Computed values

Calculations on Nb2TlCsO7 [P4/mmm, no. 123] (P = 2 GPa) with DFT (PBEsol) yield a density of states within about 0.4 eV of the Fermi level of 0.278 states/eV per atom.
Calculations on Sn7Ge2Si7 [P3m1, no. 156] (P = 4 GPa) with DFT-LDA yield a density of states within about 0.4 eV of the Fermi level of 0.172 states/eV per atom.
With DFT-LDA, we obtain for Al12NbTa2Ti [Pmmm, no. 47] (under +6.75% shear between [010] and [001]) a density of states within about 0.4 eV of the Fermi level of 0.256 states/eV per atom.
With r2SCAN meta-GGA, we obtain for Ti3TaNb4Ru8 [P4mm] (at 16 GPa) a density of states within about 0.4 eV of the Fermi level of 0.687 states/eV per atom.
Calculations on Ti3ZrSi4 [Pm, no. 6] ((100) in-plane biaxial strain of +2%) with DFT-LDA yield a density of states within about 0.4 eV of the Fermi level of 0.412 states/eV per atom.
With optB88-vdW, we obtain for Mo2WTaS8 [Imm2, no. 44] ((010) in-plane biaxial strain of +1.2%) a density of states within about 0.4 eV of the Fermi level of 0.208 states/eV per atom.
Calculations on W3CsCl9 [P-3, no. 147] ((0001) in-plane biaxial strain of -0.8%) with DFT (PBEsol) (remark: doubtful: the average over energy may be far from the value at the Fermi level itself, and can even change the other way) yield a density of states within about 0.4 eV of the Fermi level of 0.414 states/eV per atom.
Calculations on ReMo2WS8 [P3m1, no. 156] (under +3% shear between [1-100] and [11-20]) with DFT (PBE) yield a density of states within about 0.4 eV of the Fermi level of 0.255 states/eV per atom.
With revTPSS, we obtain for AuCdGa4 [Pmn21] (remark: doubtful: the average over energy may be far from the value at the Fermi level itself, and can even change the other way) a density of states within about 0.4 eV of the Fermi level of 0.323 states/eV per atom.
With rSCAN, we obtain for GeSiCSn [P3m1, no. 156] a density of states within about 0.4 eV of the Fermi level of 0.124 states/eV per atom.
With DFT-LDA, we obtain for SnVSe4 [P2/m, no. 10] (ε = -4.5% along [010], all other strain components zero) a density of states within about 0.4 eV of the Fermi level of 0.537 states/eV per atom and a largest spin moment on one atom of 0.775 μB.
With DFT (PBEsol), we obtain for V2WNbO8 [P2/m, no. 10] a density of states within about 0.4 eV of the Fermi level of 0.511 states/eV per atom, a spin polarisation near the Fermi level of 66.65 % and a largest spin moment on one atom of 1.602 μB.
Calculations on CuSe [Cmcm, no. 63] ((001) in-plane biaxial strain of +0.8%) with vdW-DF-C09 yield a density of states within about 0.4 eV of the Fermi level of 0.411 states/eV per atom, an energy relative to the unstrained cell of 1.687 meV/atom and a mean in-plane stress, positive in tension of 1.434 GPa.
Calculations on Pt4Se7Te [Cm, no. 8] ((001) in-plane biaxial strain of -1.6%) with r2SCAN+D3(BJ) yield a density of states within about 0.4 eV of the Fermi level of 0.257 states/eV per atom, an energy relative to the unstrained cell of 3.690 meV/atom and a mean in-plane stress, positive in tension of -1.677 GPa.
Experiment gives unstrained MnS2 (pyrite, Pa-3) an ordered moment of 5 μB (for Mn). Calculations on MnS2 [Fd-3m, no. 227] (+1.5% strain applied along the [111] axis) with DFT (PBEsol) yield a density of states within about 0.4 eV of the Fermi level of 0.388 states/eV per atom, a spin polarisation near the Fermi level of -10.32 %, a largest spin moment on one atom of 2.667 μB, an energy relative to the unstrained cell of 0.570 meV/atom and a uniaxial stress, positive in tension of 0.806 GPa.
Calculations on MoTiP [Pmn21, no. 31] ((001) in-plane biaxial strain of +2.4%) with DFT-LDA yield a density of states within about 0.4 eV of the Fermi level of 0.599 states/eV per atom.
With DFT (PBE), we obtain for C14 ScFe2 [P63/mmc] (-3% biaxial strain in the (10-10) plane) a density of states within about 0.4 eV of the Fermi level of 0.929 states/eV per atom, a spin polarisation near the Fermi level of 3.76 % and a largest spin moment on one atom of 1.460 μB.
With DFT (PBEsol), we obtain for SnGe [Cm, no. 8] a density of states within about 0.4 eV of the Fermi level of 0.133 states/eV per atom.
Calculations on Ni9MnFe2 [Cmmm, no. 65] with DFT (PBEsol) yield a density of states within about 0.4 eV of the Fermi level of 0.827 states/eV per atom, a spin polarisation near the Fermi level of -34.17 % and a largest spin moment on one atom of 3.231 μB.
Calculations on MoW2NbSe8 [Pmm2, no. 25] with MS2 (remark: doubtful) yield a density of states within about 0.4 eV of the Fermi level of 0.257 states/eV per atom.
Calculations on Ta3Hf5Si8 [Pmm2] (on the lattice of Ta3Ti5Si8) with DFT (PBEsol) yield a density of states within about 0.4 eV of the Fermi level of 0.484 states/eV per atom.
Calculations on AlMo4C3 [P63/mmc, no. 194] (-1.5% strain applied along the [11-20] axis) with r2SCAN meta-GGA yield a density of states within about 0.4 eV of the Fermi level of 0.631 states/eV per atom, an energy relative to the unstrained cell of 2.513 meV/atom and a uniaxial stress, positive in tension of -4.487 GPa.
With GFN1-xTB (tight binding), we obtain for WTi2VS8 [Cmm2] (+3.6% biaxial strain in the (001) plane) (remark: doubtful: it relaxed to a cell whose proportions differ from the given one's by over 8%) a density of states within about 0.4 eV of the Fermi level of 1.378 states/eV per atom, an energy relative to the unstrained cell of 20.16 meV/atom and a mean in-plane stress, positive in tension of 4.670 GPa.
Calculations on V2S3Se [P-6m2, no. 187] with PBE+D3(BJ) yield a density of states within about 0.4 eV of the Fermi level of 0.513 states/eV per atom, a spin polarisation near the Fermi level of -17.53 % and a largest spin moment on one atom of 0.729 μB.
Calculations on Ti5ZrN6 [C2/m, no. 12] (+1.5% strain applied along the [100] axis) with DFT (PBE) yield a density of states within about 0.4 eV of the Fermi level of 0.416 states/eV per atom, an energy relative to the unstrained cell of 2.753 meV/atom and a uniaxial stress, positive in tension of 5.826 GPa.
With DFT (PBE), we obtain for BiIn3Pd8 [P-6m2, no. 187] a density of states within about 0.4 eV of the Fermi level of 0.453 states/eV per atom.
Calculations on NiCo4Si10 [Immm, no. 71] ((001) in-plane biaxial strain of -1.6%) with r2SCAN meta-GGA yield a density of states within about 0.4 eV of the Fermi level of 0.266 states/eV per atom, an energy relative to the unstrained cell of 7.423 meV/atom and a mean in-plane stress, positive in tension of -6.205 GPa.
Calculations on antiperovskite ZnCo3N (FM ordering) with revPBE yield a density of states within about 0.4 eV of the Fermi level of 0.900 states/eV per atom, a spin polarisation near the Fermi level of -36.41 % and a largest spin moment on one atom of 0.997 μB.
With DFT (PBEsol), we obtain for Be3Pb3S2Se4 [P4mm, no. 99] a density of states within about 0.4 eV of the Fermi level of 0.107 states/eV per atom.
Calculations on W3ReS4Se4 [P3m1] (+2% biaxial strain in the (0001) plane) with r2SCAN+D3(BJ) yield a density of states within about 0.4 eV of the Fermi level of 0.237 states/eV per atom, an energy relative to the unstrained cell of 7.834 meV/atom and a mean in-plane stress, positive in tension of 3.425 GPa.
With WC, we obtain for KBa2Bi3O9 [P-3m1] a density of states within about 0.4 eV of the Fermi level of 0.111 states/eV per atom.
Calculations on Fe2Co3PtNi6 [Pm] (+2% biaxial strain in the (010) plane) with optB88-vdW yield a density of states within about 0.4 eV of the Fermi level of 1.075 states/eV per atom, a spin polarisation near the Fermi level of -52.41 % and a largest spin moment on one atom of 2.798 μB.